Computed values

| compound | system | method | remark | Hf 4f7/2 binding energy shift relative to the substrate peak [eV] |
|---|---|---|---|---|
| hydroxylated monoclinic HfO2(-111), with 2.3 terminal OH, 2.3 bridging OH and 2.3 H2O per nm² | surface Hf atom (bonded to 6 O, and to Cl of the adsorbate; 2.0 Å below the adsorbate-free surface's top heavy atom) beside intact adsorbed SiMe3Cl, coverage 0.76 per nm² | HSE06 ΔSCF on r²SCAN+rVV10 geometries | its lab check passed, but had no case like this; less sure for a transition metal in a compound | 0.35 |